First-principles data

Formula	Symmetry	Case	Theory	Remark	Result
InN	-	Mg-for-In substitution (Mg_In)	DD-RSH-CAM	this charge state isn't settled	distance from the Mg atom to its nearest neighbour, N (charge 0) 2.10 Å; displacement of the Mg atom from the lattice site (charge 0) 0.01 Å; distance from the Mg atom to its nearest neighbour, N (charge -1) 2.10 Å; displacement of the Mg atom from the lattice site (charge -1) 0.01 Å
InAl7N8	Cm, no. 8	Mg-for-Al substitution (Mg_Al), ordered alloy, Wyckoff position 2a, coordinated by 4 N at an average distance of 1.91 Å	r²SCAN	-	distance from the Mg atom to its nearest neighbour, N (charge 0) 2.03 Å; displacement of the Mg atom from the lattice site (charge 0) 0.07 Å